First-principles data

Formula & Symmetry & System & Theory & Remark & Result \\
\hline
B diffusion in bulk W & - & - & r²SCAN & this method missed its lab check & substitutional boron energy relative to the most stable boron state there 0.60 eV; ΔE(B_i) relative to the most stable B state there 0.00 eV \\
N2 Ta1 Ti1 & I41/amd & Ge_N, an ordered alloy & PBEsol on r²SCAN geometries & not checked against measurements & Ge impurity formation energy, referenced to bulk Ge and N2 6.71 eV \\
a-In–Ga–Zn–O with cation ratio In:Ga:Zn = 1:3:6 & - & Zn atom (bonded to 4 O; 3.20 Å from the defect) at two interstitial H from a split H2 (charge 0; as one H on metal and a hydroxyl; the metals nearest to either H are Zn at 1.7 Å, Zn at 1.8 Å, Ga at 2.3 Å, Zn at 2.5 Å and In at 2.7 Å) & r²SCAN & not checked against measurements; a learned potential made the glass; with the core hole its sign may differ & initial-state Zn 1s binding energy relative to the average for zinc in the defect-free film -0.29 eV; initial-state chemical shift of the Zn 1s XPS binding energy from the same atom's defect-free value -0.06 eV \\
[Pb(C2H3O2)(OH)(H2O)] species in an aqueous medium & - & roughly seesaw, singlet, ligand bound by 2 carboxyl O; ligand, in any protonation state: acetate & B3LYP-D4/C-PCM with no outer waters & - & highest harmonic vibrational frequency 3830 cm-1 \\
Ag (silver) & Fm-3m & solute W atoms & r²SCAN & this method missed its lab check on differences between solutes & activation energy for vacancy-mediated diffusion at equilibrium, referenced to the most stable site 1.91 eV \\
the reaction SiClF3* → SiF3* + Cl* on Si/Ti-terminated Ti5Si3(0001) & - & - & rev-vdW-DF2 & this method missed its lab check; the program warned about an electronic state & reaction barrier measured from the adsorbed reactant 0.46 eV; E_a,app (from the gas-phase reactant) -1.40 eV \\
zero-bias MIM junction of FE HfO2(111) (Pca2_1) with Ru(0001) on both sides & - & 6 cation planes thick, hcp Ru strained to fit the film, abrupt single-domain model, polarization counted from cubic fluorite, polarized from bottom to top, with one O vacancy just under cation plane 6 from the bottom (by its place in the cubic fluorite), on a site that is fourfold in the bulk, one per 45 Å², neutral cell & LDA on r²SCAN+rVV10 geometries & not checked against measurements; the vacancy moved to another sort of site, and these values are for that one & E_f(vacancy) (vs. O2 at 0 K, uncorrected) 4.43 eV \\
adsorbate-free Co(0001) surface & - & ordered monolayer of the alcohol C18H38O (R-OH → RO* + ½ H2, R = octadecyl), 5.44 molecules per nm², 2 per cell & r²SCAN+rVV10 on rev-vdW-DF2 geometries & not checked against measurements & reaction energy per molecule relative to the uncoated surface and gas-phase molecules (negative = favorable) -2.21 eV; substrate work function before coating 5.12 eV \\
MoSi2 & I4/mmm & Pd migration by the interstitial mechanism & r²SCAN & not checked against measurements & E_m in the (001) plane 3.01 eV; upper bound on the barrier to 3D long-range migration, E_m 3.70 eV \\
a-SiC:H with 42 at.% H (modeled as Si40C44H60) & - & reaction Si-CH3 + HBr → Si-Br + CH4 of one molecule with one Si-CH3 bond, at one 1.89 Å bond picked as typical, with the attacked Si bonded to 3 C and 1 Si, and the leaving C to 3 H and 1 Si at angles of 107°, 107° and 119° to the bond & rev-vdW-DF2 on r²SCAN+rVV10 geometries & not checked against measurements; the glass is a bond-switching model & encounter complex energy relative to the infinitely separated molecule and glass -0.58 eV \\
Sb substituting for Ti in amorphous Ti42Si8N50 & - & mean over sites & RPBE on r²SCAN geometries & not checked against measurements; a learned potential made the glass; some hops end in hardly any well; sites were chosen for an easy hop of the host's atom & E_m (hop into adjacent Ti vacancy) 0.55 eV \\
a free-standing (101) film of 6 cation layers cut from tetragonal (P42/nmc) ZrO2 & - & indexed on a 3.6 × 3.6 × 5.2 Å cell, bare, doped with 1 Mg for Zr and 1 O vacancy per 45 Å² cell, dopants in the second cation layer & LDA on r²SCAN+rVV10 geometries & the same calculation in r2SCAN+rVV10 missed its lab check; the doped film is only metastable with the dopants in the middle; includes a rearrangement of a face with the dopants in the middle & dopant segregation energy referenced to the mid-film site, negative when segregation is favored -1.038 eV per Mg \\
lithium- and tantalum-codoped wurtzite AlN, with 8.33% and 8.33% of cation sites occupied, respectively & - & stress-free, one quasi-random Al40Li4Ta4N48 cell, lowest unconstrained path found for polarization reversal in 48 formula units & r²SCAN & not checked against measurements & ΔE_sw (switching barrier) 54.7 meV per formula unit \\
(0001) face of β-Si3N4 bearing 6.0 NH2 and 6.0 NH per 100 Å² & - & reaction N-SiH2(NEt2)* + N2H4 → N-SiH2(NHNH2)* + HNEt2 (co-reactant's ligand exchange; following N-H* + SiH2(NEt2)2 → N-SiH2(NEt2)* + HNEt2; the grafted Si is bonded to one NH of the surface), 1.50 nm² cell & HSE06-D3(BJ)//r²SCAN+rVV10 & r2SCAN+rVV10 missed its lab check on barriers & intrinsic activation energy (adsorbed state to transition state) 1.48 eV; ΔE_TS (vs. separated reactants) 1.05 eV; E_a,rev (from adsorbed products) 1.37 eV; overall kinetic barrier (largest E_later − E_earlier over all pairs of states, counting desorption) 1.48 eV \\
Al(dmap)I adsorbed on Al/Cu-terminated η2-CuAl(001) (axes b < c < a) & - & dmap: 1-dimethylamino-2-propoxide & rev-vdW-DF2 & - & shortest Al(adsorbate)–Al(surface) bond length 2.49 Å; d_min(O–Al), adsorbate O to surface Al 1.93 Å; d_min(I–Al), adsorbate I to surface Al 3.04 Å; largest C-C bond length inside the adsorbate 1.53 Å; r(Al–O) within the adsorbate 1.85 Å; r(C–O) within the adsorbate 1.45 Å \\
pristine (0001) facet of hexagonal-phase La2O3 & - & surface O atom (bonded to 4 La; 0.8 Å below the adsorbate-free surface's top heavy atom) beside reacted HF (split into F (on La) and H (on O)), coverage 0.83 per nm² & PBEsol ΔSCF on r²SCAN+rVV10 geometries & its lab check passed, but had no case like this; other products may be lower; a little less sure, as it converged slowly & O 1s binding energy (referenced to the vacuum level of the adsorbate-free surface, calibrated to one measured line) 533.39 eV \\
Si2N2O (disilicon dinitride oxide) & Cmc21 & Hf_i migration, path: the lowest for long-range travel along one line, charge +2 & r²SCAN & the supercell may bias an open shell's anisotropy; not checked against measurements & dE_m/dε for in-plane biaxial strain, (001) plane (ε > 0 in tension) -105 meV/%; strain sensitivity of the diffusion (migration) barrier, ∂E_m/∂ε, uniaxial stress along [100], tension positive -23 meV/% \\
the gas-phase ion-pair formation e⁻ + ZrPh(OMe)3 → Zr(OMe)3⁺ + Ph⁻ + e⁻ & - & - & PBE0-D3(BJ)//ωB97X-D3(BJ) & not checked against measurements & 0 K thermochemical threshold energy 8.36 eV \\
H at the Σ7(321)[-111] symmetric tilt GB in fcc Ir & - & interstitial, 1.21 solute atoms per nm² & PBEsol + spin-orbit coupling + Landauer transport & the same calculation in r2SCAN missed its lab check on pure metals' clean boundaries; may not be converged & segregation-induced change in GB specific resistance -0.024 fΩ m²; AR 0.719 fΩ m²; mean probability of electron backscattering at the interface 57.9 %; G/A (Landauer) 0.8052 ×10¹⁵ S/m² \\
polar Pca2₁ ZrO2 containing Ho on 6.25% of cation sites together with compensating O-site vacancies on 1.56% of O sites & - & stress-free, one quasi-random Zr30Ho2O63 cell, uniform polarization reversal with oxygen crossing the cation planes, through Pbcm & r²SCAN & the same calculation in r2SCAN+rVV10 missed its lab check; real films switch at far lower fields & forward intrinsic coercive field (maximum-slope estimate from the switching path) 16.0 MV/cm; theoretical intrinsic coercivity from the steepest slope of the polarization-reversal path, backward 15.0 MV/cm \\
amorphous In-Ga-O with In:Ga = 2:1 & - & O vacancy (charge +2) & r²SCAN & not checked against measurements; a learned potential made the glass; without the cell's charged background, about 0.2 eV higher per unit of positive charge; with the core hole its sign may differ; some sites aren't minima in HSE06; some sites include a lasting rearrangement of the glass & initial-state O 1s core-electron binding energy shift (ΔCEBE) from the same atoms in the defect-free host, averaged over O within 4 Å of the defect, mean of 35 sites sampled 0.18 eV; ΔBE(O 1s) (initial state, with defect minus without for the same atoms, mean over O at r ≤ 4 Å from the defect, min over 35 sites) -0.15 eV; initial-state chemical shift of the O 1s binding energy (average for neighbouring O atoms up to 4 Å from the defect, relative to their own defect-free values, upper end of the range over 35 sites) 0.38 eV \\
cubic boron arsenide & F-43m & K_i, in the lowest form on its migration path & r²SCAN & not checked against measurements & principal value of the isotropic elastic dipole tensor, P, for q = +1 and E_F = E_VBM (positive = expansive) 27.9 eV \\
gallium impurity occupying the titanium site at a head-to-tail 90° domain wall parallel to (101) in the tetragonal phase of PbTiO3 & - & charge -1, defect at (0.5, 0.5, 0.5) of the non-polar parent's cell, one defect per 89 Å² of wall & PBEsol on r²SCAN+rVV10 geometries & not checked against measurements; the periodic cell distorts the wall's potential step; uncorrected for its images' field, which can attract the wall; a lower bound & overall energy barrier for the domain wall to pass the defect, easier direction 0.122 eV; overall energy barrier for the domain wall to pass the defect, harder direction 0.123 eV \\
the transition state of the gas-phase protolysis Ga(C2H5)(CH3O)2 + CH3OH → Ga(CH3O)3 + C2H6 & - & singlet path & ωB97X-D3(BJ) & - & absolute value of the imaginary frequency 1452 cm-1; d(Ga–H) of the additional bond between the reactants 1.83 Å; Mayer bond order for the additional inter-reactant Ga-H bond 0.14; total Hirshfeld charge of the reactant 1 fragment 0.02 e \\
HfZrO4 (HZO) & Pc & (Ga_Hf–H_i) defect complex, polar orthorhombic phase, Hf and Zr in alternate (001) planes, charge +1, spin 1/2, about C1 symmetry, nucleus: Hf with 7 O at 2.09 to 2.29 Å, 3.49 Å from the atom with the most spin & HSE & a lower, rearranged state exists & Voronoi spin population of the atom -0.004 electrons; atomic d spin population ρ_d (PAW sphere) -0.004 electrons \\
CH2CH2I adsorbed on Mo(110) precovered with 2.3 (Cp) per nm² & - & 1.75 nm² cell & rev-vdW-DF2 & an adsorbed state may be short-lived & d_min(C–Mo), adsorbate C to surface Mo 2.29 Å; d_min(H–Mo), adsorbate H to surface Mo 2.06 Å; d_max(C-H) within the adsorbate 1.15 Å; length of the C–C bond in the adsorbed state 1.49 Å; r(C–I) within the adsorbate 2.33 Å \\
amorphous In-Zn-O with In:Zn = 1:2 & - & Zn atom (bonded to 4 O at 1.94 to 2.05 Å) (the higher in coupling of 2 such), defect-free, quenched sample 5 & r²SCAN & such values missed their lab check; a learned potential made the glass & ⁶⁷Zn NMR quadrupolar coupling parameter C_Q -11.9 MHz; EFG tensor asymmetry 0.65 \\
SiH3N(CH3)2* → SiH2N(CH3)2* + H* on Ni-precovered Ni/Si-terminated NiSi(111) (7.8 Ni/nm²) & - & 1.16 nm² cell & harmonic transition-state theory on optB88-vdW//rev-vdW-DF2 & the same calculation in rev-vdW-DF2 missed its lab check on clean surfaces' barriers; an adsorbed state may be short-lived; it may split as it lands; may be too fast, as any rise to the separated fragments isn't counted & log₁₀ of the forward rate constant k_f (s⁻¹) at 200 °C 13.0; log₁₀ of the forward rate constant k_f (s⁻¹) at 300 °C 13.0; log₁₀ of the forward rate constant k_f (s⁻¹) at 400 °C 13.1 \\
diamond-cubic Ge & Fd-3m & interstitial Cr, charge +1, 5 unpaired electrons, no free-carrier scattering & PBEsol (partly with r²SCAN force constants) + T-matrix and Boltzmann transport & the same calculation in r2SCAN missed its lab check on dopants that give free carriers; leaves out scattering by the defect's spin or reorientation; the host's gap nearly or wholly closes in this functional; rough, as an atom is too loosely held to be harmonic; sensitive to a small gap between the defect's levels & κ_ph (T = 300 K, n_def = 1 × 10¹⁷ cm⁻³) 49.7 W/m-K; κ_L at 300 K with 1 × 10¹⁸ defects/cm³ 48.3 W/m-K; phonon contribution to the thermal conductivity at 300 K with 1 × 10¹⁹ defects per cm³ 42.3 W/m-K; lattice thermal conductivity κ_L (300 K, 1e20 defects/cm³) 26.9 W/m-K; lattice thermal conductivity κ_L (300 K, 1e21 defects/cm³) 10.7 W/m-K \\
amorphous Ga-Zn-O with Ga:Zn = 1:2 & - & O atom (bonded to 1 Ga and 3 Zn; 3.51 Å from the defect) at interstitial H (charge +1; as a hydroxyl; nearest metals Ga at 2.4 Å, Zn at 2.4 Å, Zn at 2.5 Å, Zn at 2.9 Å and Zn at 3.0 Å) & r²SCAN & such values missed their lab check; a learned potential made the glass; includes a lasting rearrangement of the glass & nuclear quadrupole coupling constant C_Q of ¹⁷O 2.28 MHz; EFG tensor asymmetry 0.56 \\
TiN (titanium nitride) & Fm-3m & decohesion at a (100) layer of silicon atoms substituting for nitrogen, 2.79 Si per nm² or 1 per 4 primitive cells of the plane, neutral cell, cut between atomic planes 2.12 Å apart, with Ti and N outermost on both sides & RPBE on rescaled r²SCAN geometries & not checked against measurements & change in relaxed work of separation per Si atom (bulk-to-surface segregation energy, negative if embrittling) -3.80 eV; relative change in relaxed work of separation with respect to the pure crystal -81.7 %; relaxed work of separation W_sep (both surfaces combined) 0.375 J/m2 \\
zinc-blende indium antimonide & F-43m & I_Sb & DD-RSH-CAM + a hydrogenic model with r²SCAN's band mass & an unsure finite-size correction; spin-orbit coupling matters here, and is left out; this method missed its lab check & (2+/+) double donor level above the valence band 0.44 eV; (2+/+) double donor level below the conduction band 0.00 eV; (+/0) donor level above the valence band 0.44 eV; donor ionization energy (+/0) 0.00 eV \\